Compound, Case, Method, Remark, Result
(101) surface of α-cristobalite SiO2 with 4.9 Q³ silanols/nm², "band of the Si-O stretch of OH bonded to Si (mixed with the motion of the slab's own bonds; the higher in wavenumber of 2 such; 2 modes per cell) at the reacting site after the step O-Ru(C5H5)* + HCOOH → O-Ru(O2CH)* + CpH (earlier: RuCp2 binds at O-H and loses Cp as CpH), 1.6 nm² supercell", rev-vdW-DF2, not checked against measurements; the product may have lower forms, infrared intensity per cell for polarization perpendicular to the surface 33 km/mol
baddeleyite-type HfO2, "tungsten–aluminum defect pair (W_Hf–Al_Hf), charge 0, spin 1/2, about C1 symmetry, nucleus: O with 1 W at 1.93 Å and 2 Hf at 2.16 Å, 1.93 Å from the atom with the most spin", PBEsol on HSE06 geometries, -, ¹⁷O isotropic hyperfine coupling constant 3.38 MHz; ¹⁷O dipolar hyperfine coupling T (A∥ = a_iso + 2T) -5.32 MHz; N↑ − N↓ in the atom's Voronoi cell 0.037 electrons